Computed values

[PBEsol] monoclinic BeBrI3Na2 (Cm, #8): mean electron effective mass = 0.31 electron masses
[PBEsol] monoclinic ordered CuGaS0.5Te1.5 (C2, #5): mean electron effective mass = 0.06 electron masses
[AM05] orthorhombic MgO4Sc2 (Cmcm, #63): mean electron effective mass = 1.12 electron masses
[AK13] orthorhombic CdCsCuS2 (Cmme, #67): mean electron effective mass = 1.00 electron masses
[r2SCAN] tetragonal AgInSe4Zn2 (I-42m, #121): mean electron effective mass = 0.10 electron masses
[TASK] MgGeAs2 (Pna21): mean electron effective mass = 0.44 electron masses
[AM05] MgGeO3 (C2/m): mean electron effective mass = 0.34 electron masses
[PBEsol] rhombohedral NaO6Pb2Sc (R3, #146): mean electron effective mass = 0.41 electron masses
[r2SCAN] rhombohedral Ba3GeOS4 (R3m, #160): mean electron effective mass = 0.66 electron masses
[vdW-DF3-opt1] tetragonal ordered BeSn0.5Si0.5P2 (I-4, #82): mean electron effective mass = 0.32 electron masses
[HISS] monoclinic Al6Fe2HfOsTi2 (Cm, #8) (remark: doubtful): mean electron effective mass = 0.46 electron masses
[HISS] KLiNb2O6 (R3): mean electron effective mass = 0.89 electron masses